When BaMgZn2 (space group Amm2) is calculated with optPBE-vdW, the density of states within about 0.2 eV of the Fermi level is 0.658 states/eV per atom and the mean Fermi velocity is 4.713 10⁵ m/s.

We ran r2SCAN+rVV10 on TiSeTe (space group P-3m1) and found that its density of states within about 0.2 eV of the Fermi level is 0.338 states/eV per atom.

When CaZn2GeSi (space group I-4m2) is calculated with HSE06 hybrid DFT, the density of states within about 0.2 eV of the Fermi level is 0.105 states/eV per atom.

When ordered PbGe₀.₆Si₀.₄ (space group R3m) (fixed Sn₅Ge₃Si₂ cell) is calculated with HSE06 hybrid DFT (remark: doubtful), the density of states within about 0.2 eV of the Fermi level is 0.344 states/eV per atom.

We ran PBEsol+SOC on BaIrGeO₆ (space group P312) (remark: not the ground state) and found that its density of states within about 0.2 eV of the Fermi level is 0.448 states/eV per atom, its largest spin moment on one atom is 0.657 μB and its largest orbital moment on one atom, in size is 0.180 μB.

When TaCu intermetallic (space group Cmcm) is calculated with DFT (PBEsol), the density of states within about 0.2 eV of the Fermi level is 0.682 states/eV per atom, the mean Fermi velocity is 4.026 10⁵ m/s, the shear modulus (Hill average) is 59.05 GPa, the Young's modulus (Hill average) is 160.7 GPa, the Drude plasma energy (mean over directions) is 5.034 eV and the resistivity times mean free path, ρλ (mean over directions) is 9.398 10⁻¹⁶ Ω m².

We ran rev-vdW-DF2 on Ca₂PtIn intermetallic (space group P4/mmm) and found that its density of states within about 0.2 eV of the Fermi level is 0.504 states/eV per atom.

We ran r2SCAN meta-GGA on barium yttrium zirconium oxide (Ba₂YZrO₆) (space group C2/m) (+2.4% (001) biaxial strain) and found that its density of states within about 0.2 eV of the Fermi level is 0.970 states/eV per atom, its energy relative to the unstrained cell is 10.67 meV/atom and its mean in-plane stress, positive in tension is 4.528 GPa.

We ran vdW-DF-cx on Y2Ir3Zn (space group R-3m) and found that its density of states within about 0.2 eV of the Fermi level is 0.662 states/eV per atom.

When ZnIn2 (space group Cmmm) is calculated with rev-vdW-DF2, the density of states within about 0.2 eV of the Fermi level is 0.427 states/eV per atom.

We ran HISS on Co₂PdPt₅ intermetallic (space group I4/mmm) (uniaxial [001] strain of +2.4%) and found that its density of states within about 0.2 eV of the Fermi level is 0.427 states/eV per atom, its spin polarisation near the Fermi level is -26.20 %, its largest spin moment on one atom is 2.588 μB and its uniaxial stress, positive in tension is 4.088 GPa.

When BaPdZn₂In intermetallic (space group Imm2) (at 2 GPa) is calculated with vdW-DF-cx, the density of states within about 0.2 eV of the Fermi level is 0.540 states/eV per atom.

We ran HISS on Cu (space group Fm-3m) (uniaxial [001] strain of +2%) and found that its density of states within about 0.2 eV of the Fermi level is 0.209 states/eV per atom and its mean Fermi velocity is 15.55 10⁵ m/s.

We ran HSEsol on PbSiGe₂ (space group C2/m) and found that its density of states within about 0.2 eV of the Fermi level is 0.022 states/eV per atom.

We ran r2SCAN meta-GGA on ordered Hf₀.₅Zr₀.₅WSi₂ (space group Pm) and found that its density of states within about 0.2 eV of the Fermi level is 0.232 states/eV per atom.

We ran DFT-LDA on hafnium tantalum nitride (HfTa₂N) (space group P4/nmm) (at 2 GPa) and found that its density of states within about 0.2 eV of the Fermi level is 0.662 states/eV per atom.

We ran r2SCAN meta-GGA on Mo₂RhAl intermetallic (space group Pmmm) and found that its density of states within about 0.2 eV of the Fermi level is 0.538 states/eV per atom, its mean Fermi velocity is 4.605 10⁵ m/s, its Drude plasma energy (mean over directions) is 5.223 eV and its resistivity times mean free path, ρλ (mean over directions) is 10.42 10⁻¹⁶ Ω m².

When Zr₂AlSiGe (space group Imm2) is calculated with optPBE-vdW, the density of states within about 0.2 eV of the Fermi level is 0.436 states/eV per atom.

When rhodium antimonide (Rh₃Sb) (space group P6₃/mmc) is calculated with r2SCAN meta-GGA, the density of states within about 0.2 eV of the Fermi level is 0.748 states/eV per atom.

When CaMgAgY intermetallic (space group F-43m) is calculated with r2SCAN meta-GGA, the density of states within about 0.2 eV of the Fermi level is 0.741 states/eV per atom, the mean Fermi velocity is 4.523 10⁵ m/s, the shear modulus (Hill average) is 19.75 GPa, the Young's modulus (Hill average) is 51.36 GPa, the elastic constant C11 is 58.99 GPa and the elastic constant C12 is 34.86 GPa.

When ordered Hf₁.₅Zr₀.₅NS (space group P3m1) (fixed Hf₃ZrC₂S₂ cell) is calculated with HISS, the density of states within about 0.2 eV of the Fermi level is 0.354 states/eV per atom.

When D022 TaAl₃ (-1.5% (100) biaxial strain) is calculated with HSE06 hybrid DFT, the density of states within about 0.2 eV of the Fermi level is 0.102 states/eV per atom, the energy relative to the unstrained cell is 6.924 meV/atom and the mean in-plane stress, positive in tension is -4.888 GPa.

We ran r2SCAN meta-GGA on MnP-type PdSi (space group Pnma) (-2.4% (100) biaxial strain) and found that its density of states within about 0.2 eV of the Fermi level is 0.260 states/eV per atom and its mean in-plane stress, positive in tension is -5.759 GPa.

When hafnium gold aluminum silicide (Hf₃AuAl₃Si₂) (space group P-62m) is calculated with HSE06 hybrid DFT, the density of states within about 0.2 eV of the Fermi level is 0.395 states/eV per atom.

We ran optB86b-vdW on La₂RuCuZn₄ intermetallic (space group Amm2) and found that its density of states within about 0.2 eV of the Fermi level is 0.554 states/eV per atom.

We ran WC on Y₂ZrAl₆ intermetallic (space group P6/mmm) and found that its density of states within about 0.2 eV of the Fermi level is 0.331 states/eV per atom.

When ordered ZnSe₀.₈Te₀.₂ (space group C2/m) is calculated with r2SCAN meta-GGA, the density of states within about 0.2 eV of the Fermi level is 0.107 states/eV per atom.

We ran r2SCAN meta-GGA on CaIrAl₃ intermetallic (space group I4mm) and found that its density of states within about 0.2 eV of the Fermi level is 0.510 states/eV per atom, its Drude plasma energy (mean over directions) is 5.631 eV, its Drude plasma energy (in the basal plane) is 5.809 eV, its Drude plasma energy (along c) is 5.256 eV, its resistivity times mean free path, ρλ (mean over directions) is 10.62 10⁻¹⁶ Ω m² and its resistivity times mean free path, ρλ (in the basal plane) is 10.15 10⁻¹⁶ Ω m².

We ran DFT (PBEsol) on rubidium silver fluoride (RbAg₂F₃) (space group Immm) (fixed RbNa₂F₃ cell) and found that its density of states within about 0.2 eV of the Fermi level is 0.136 states/eV per atom.

We ran BLYP+SOC on FeNi₅ intermetallic (space group P4/mmm) and found that its density of states within about 0.2 eV of the Fermi level is 1.259 states/eV per atom, its largest spin moment on one atom is 2.565 μB and its largest orbital moment on one atom, in size is 0.056 μB.

When hafnium zirconium niobium nitride (HfZr₂NbN₄) (space group Pmm2) is calculated with OFR2, the density of states within about 0.2 eV of the Fermi level is 0.371 states/eV per atom.

We ran DFT-LDA on Rh (space group P6₃/mmc) (+2% (0001) biaxial strain) and found that its density of states within about 0.2 eV of the Fermi level is 1.495 states/eV per atom, its mean Fermi velocity is 4.037 10⁵ m/s, its energy relative to the unstrained cell is 19.44 meV/atom and its mean in-plane stress, positive in tension is 10.79 GPa.